We ran DD-r2SCANH+SOC on scheelite-type BaWO4 (I41/a) and found that its calculated E_gap is 7.86 eV.

When ordered Ba1.5Sr0.5MgP2 (Cm) is calculated with evGW@r2SCAN, the calculated E_gap is 1.79 eV.

When InGa5P3Sb3 (P3m1) (cell parameters taken from InAl5P3Sb3) is calculated with r2SCAN, the calculated E_gap is 0.00 eV.

We ran DD-PBE0 on yellow mercury(II) iodide (Cmc21) (P = 1 GPa) and found that its calculated E_gap is 3.08 eV. Experiment gives HgI2 (β, Cmc21) at ambient pressure a band gap of 2.39 eV.

When Sb3GaN2As2 (Cmm2) is calculated with r2SCAN, the calculated E_gap is 0.00 eV.

When CdTiTeO6 (P312) is calculated with B3LYP, the calculated E_gap is 3.93 eV.

When ordered Mg0.2Cd0.8Te (R3m) (uniaxial [1-100] strain of +1.5%) is calculated with HSEsol+SOC, the calculated E_gap is 1.27 eV.

When Mg2RuGa3 (R-3m) ((0001) biaxial strain, ε = -2%) is calculated with r2SCAN+D3(BJ)+SOC, the calculated E_gap is 0.00 eV.

When ZrMn2O6 (P-31m) is calculated with HSE06 (remark: not the ground state), the calculated E_gap is 3.54 eV.

We ran QSGW on SrMg2Bi2 (I4/mmm) (-2% biaxial strain in the (001) plane) and found that its calculated E_gap is 0.54 eV.

When NiPtBr6 (R-3) is calculated with PBEsol+SOC (remark: not the ground state; doubtful: the gap is so narrow that the bands may be crossed or inverted), the calculated E_gap is 0.10 eV.

We ran rVV10 on GaSnSe (C2/m) and found that its calculated E_gap is 0.00 eV.

We ran r2SCANh on Zn3S2Te (I-4m2) ((001)-plane biaxial strain: +3.6%, cell clamped out of plane) and found that its calculated E_gap is 2.03 eV.

We ran HSE06 on Ga2B2As2PSb (P2) and found that its calculated E_gap is 0.50 eV.

When Mg2Pd3Sn2 (R3m) is calculated with r2SCAN+D3(BJ), the calculated E_gap is 0.00 eV.

When Co2AlSi2 (P-3m1) ((10-10) biaxial strain, ε = -0.75%) is calculated with HSE06, the calculated E_gap is 0.00 eV.

We ran PBEsol on Fr2TlScCl6 (Fm-3m) and found that its calculated E_gap is 3.31 eV.

When SnBi2Se2Te2 (R3m) ((0001) biaxial strain, ε = +1.6%) is calculated with HSE06, the calculated E_gap is 0.00 eV.

When YSc2Ga3N6 (P-3m1) is calculated with RS-DDH, the calculated E_gap is 1.17 eV.

When Mg6AuGa (I4/mmm) is calculated with OFR2, the calculated E_gap is 0.00 eV.

When CsHgBiF6 (P312) is calculated with LDA, the calculated E_gap is 3.47 eV.

When Fe2PtPd (P4/mmm) is calculated with vdW-DF, the calculated E_gap is 0.00 eV.

When MoWV8 (P-1) is calculated with HSE06, the calculated E_gap is 0.00 eV.

When TiTa2C3 (C2/m) is calculated with LDA, the calculated E_gap is 0.00 eV.